With hybrid DFT (HSE06), we obtain for rhombohedral antimony (+3% equibiaxial strain in (10-10), other strain components zero) a minimum optical phonon frequency ω_min at the Γ point (imaginary modes negative) of 125.3 cm-1. Calculations on YScIn6 (space group P4/mmm, #123) with MACE-MPA-0 (machine-learned potential) yield a minimum optical phonon frequency ω_min at the Γ point (imaginary modes negative) of 25.16 cm-1. Calculations on In3GaSe2S2 (space group Cm) (at 1.5 GPa) with r²SCAN+D3(BJ) (remark: without LO-TO splitting) yield an ω_max(Γ) of 299 cm-1. Calculations on Ga2Al5N7 (space group R3m, #160) with hybrid DFT (HSE06) yield a computed minimum direct band gap of 4.118 eV. With HISS, we obtain for molybdenum (space group R-3m, #166) an average DOS within approximately ±0.2 eV of the Fermi level of 0.824 states/eV per atom and a Fermi velocity averaged over the Fermi surface of 6.064 10⁵ m/s. With PET-MAD-S 1.6 (machine-learned potential), we obtain for WNb6Pd (space group I4/mmm, #139) a minimum optical phonon frequency ω_min at the Γ point (imaginary modes negative) of 111.3 cm-1. With hybrid DFT (HSE06), we obtain for ordered Ti2Se0.5S0.5 (space group P-6m2, #187) (at the lattice parameters of Hf4SeS) a computed band gap of 0.00 eV. With DFT-PBEsol, we obtain for MgCuIn (space group F-43m, #216) a heat of formation of -0.06 eV atom⁻¹. With DFT-PBEsol, we obtain for Pd2CuAs (space group Fm-3m) an average DOS within approximately ±0.2 eV of the Fermi level of 0.414 states/eV per atom, a Fermi velocity averaged over the Fermi surface of 6.431 10⁵ m/s, an unscreened plasma energy averaged over polarisation directions of 5.920 eV and a product of resistivity and electron mean free path, averaged over directions of 9.695 10⁻¹⁶ Ω m². Calculations on TiNbMoCu (space group F-43m, #216) (+1% equibiaxial strain in (001), other strain components zero) with WC yield an average DOS within approximately ±0.2 eV of the Fermi level of 1.015 states/eV per atom and a Fermi velocity averaged over the Fermi surface of 3.315 10⁵ m/s. With DFT (LDA), we obtain for Li3POSe3 (space group Cm) a heat of formation of -1.18 eV atom⁻¹. Calculations on K2ZnSiS4 (space group I-4) with DFT (r2SCAN) yield a static ε_r of 8.9.